Calculated properties

Ga2GeTe (space group I-42d) was studied in HSE06 with spin-orbit coupling where it matters, at 300 K, where its valence-band DOS effective mass md* from HSE06 equals 0.28 m_e.
AgSbTe (space group Pnma) was studied in r²SCAN+rVV10, where its shear modulus μ equals 9 GPa and its Young modulus equals 26 GPa.
OsCa3LiO6 (space group R-3c) was studied in HSE06, where its calculated minimum direct band gap equals 2.71 eV.
Within r2SCAN, the (0001) face of GaBiTeO6 (space group P-31c) is found to have an Ead (intact H2, r2SCAN) of -0.08 eV.
IrZr2 (space group Pnma) was studied in r2SCAN, where its D_calc equals 10.10 g cm⁻³, its energy relative to competing phases equals -24 meV atom⁻¹, its atomization energy per atom equals 6.93 eV per atom and its density of states at the Fermi energy equals 0.77 per eV per atom.
ordered BeTe0.4375Se0.0625S0.5 (space group I-4) was studied in r²SCANh, where its formation energy equals -0.8 eV per atom.
Within the study of doping limits (r²SCAN+rVV10, against HSE06's band edges), chalcopyrite silver aluminum disulfide is found to have an n-type Fermi-level limit below EC of 1.21 eV, a VBM-referenced Fermi energy at the hole-doping limit of -0.01 eV and a larger of the doping-limit offsets EC − E_lim(n) and E_lim(p) − EV of 1.21 eV.
Within r2SCAN, Cu3PtLa4 (space group Pm) is found to have a shear modulus μ of 14 GPa and a Young modulus of 38 GPa.
Within r2SCAN, Ba4TiIrO8 (space group Cmmm) is found to have a magnetic moment per atom of 0.0 μB/atom.
Within HSE06, osmium disulfide (OsS2) (space group Pnnm) is found to have a calculated minimum direct band gap of 1.13 eV and a calculated band gap including spin-orbit coupling of 0.65 eV. Experimentally, OsS2 (pyrite, Pa-3) has an optical gap of 2.0 eV (polycrystal).
olivine-type Mn2SiS4 (space group Pnma) was studied in r2SCAN, where its calculated bandgap equals 1.4 eV.
Within r2SCAN, Zn2Ni9Mo (space group P4/mmm) is found to have a shear modulus μ of 99 GPa and a Young modulus of 257 GPa.
Within HSEsol, Sn8CuPb7Te16 (space group P1) is found to have a formation energy of -0.3 eV per atom.
Cd15Hg8Mg8PbSe32 (space group P-4) was studied in HSEsol, where its magnetic moment per atom equals 0.0 μB/atom.
HfBi4Si5O18 (space group Pm) (without spin polarization) was studied in r²SCANh, where its calculated bandgap equals 5.0 eV.
Within optB86b-vdW, ZrCu4Te4 (space group I-42m) is found to have a crystal elongation from the Wulff construction of 1, a flatness of the minimum-surface-energy crystal shape of 1.04, an area-weighted mean surface energy from the Wulff construction of 0.59 J/m^2, a ΔEf (5 nm particle) of -0.166 eV per atom and an equilibrium morphology sphericity of 0.94.
Within r2SCAN, interstitial H in Sc2MgGa2 (space group P4/mbm) is found to have a binding energy (BE) of one additional H atom of 0.53 eV, an excess volume of the cell with one added H atom over the pristine cell of -2.1 Å³ and a change in the cell's net magnetic moment due to a single hydrogen interstitial of 0.00 Bohr magnetons.
SnZnLi2S4 (space group Pc) was studied in r2SCAN, where its D_calc equals 3.16 g cm⁻³, its energy relative to competing phases equals -18 meV atom⁻¹ and its atomization energy per atom equals 3.52 eV per atom. In the lab, SnZnLi2S4 (phase not stated) shows a density of 3.173 g/cm³ (calculated from X-ray cell).
Within r²SCAN+rVV10, GaTa2C MAX phase is found to have a bulk elastic modulus of 216 GPa.
β-VTeO4 (space group P21/c) was studied in r²SCAN+U, where its D_calc equals 4.95 g cm⁻³ and its energy relative to competing phases equals 10 meV atom⁻¹.
Within r2SCAN, Ta2As4O11 (space group P-1) is found to have a magnetic moment per atom of 0.0 μB/atom.
Within r2SCAN, the (310) face of Ni4LiO5 (space group I4/m) is found to have a work function Φ of 4.6 eV.
Within r2SCAN, the (10-1) face of Ho3Sr2Te6 (space group C2/m) (remark: on (10−1), O next to Ho, H to Te) is found to have an Ea(H2O* dissociation, r2SCAN) of 1.04 eV, a r²SCAN barrier height Eb for dissociative chemisorption of gaseous H2O of 0.13 eV and a transition-state (TS) energy for H2O splitting at the r2SCAN level of 0.131 eV.
Within RPBE, the (001) surface of CuGa3As2Te2 (space group P-4m2) (remark: relaxed again to a volume 9% larger than its try's) is found to have an Ead of H using RPBE of 1.21 eV.
Within the study of doping limits (r²SCAN+rVV10, against HSE06's band edges), VZn2N3 (space group Cmc21) is found to have an n-type Fermi-level limit below EC of -0.41 eV, a VBM-referenced Fermi energy at the hole-doping limit of 1.00 eV and a lower of the n-type and p-type doping limits of -0.41 eV.
Within r²SCAN+rVV10, the (01-11) face of ordered Ta0.5Nb1.5InC (space group P3m1) is found to have a surface energy of 2.3 J/m^2.
Within r²SCAN+U, Sr2FeTaO6 (space group P21/c) is found to have a highest magnetic moment on any atom of 4.03 Bohr magnetons, a volume magnetization μ0M of 0.00 T and an energy advantage of parallel spin alignment over the best alternative arrangement of -23 meV per magnetic atom.
pyrochlore yttrium hafnate was studied in a fit to the RPA's screening (on r²SCAN's bands), where its screening parameter μ equals 1.44 Å⁻¹.
Within PET-MAD, by heating in classical dynamics, LaSr2SbO6 (space group P21/c) (temperature: 1600) is found to have a Ts (first symmetry-changing transition of the MD-averaged structure, universal ML potential) of 1100 K.
Within r²SCAN+rVV10, VSe5 (space group Cmcm) is found to have a formation energy of -0.4 eV per atom.
Within r²SCAN+rVV10, IrZnB4C16N16 (space group C2/m) (remark: the magnetic order is undecided) is found to have a highest magnetic moment on any atom of 0.50 Bohr magnetons, a volume magnetization μ0M of 0.02 T and an energy advantage of parallel spin alignment over the best alternative arrangement of 0.0 meV per magnetic atom.
Within PBEsol, Hf3YN4 (space group R-3m) is found to have an area-weighted mean surface energy from the Wulff construction of 1.591 J/m^2, a percentage of total facet area from the dominant form in the equilibrium morphology of 96 %, a flatness of the minimum-surface-energy crystal shape of 1.01, a crystal elongation from the Wulff construction of 1, an equilibrium morphology sphericity of 0.81 and a ΔEf (5 nm particle) of -1.722 eV per atom.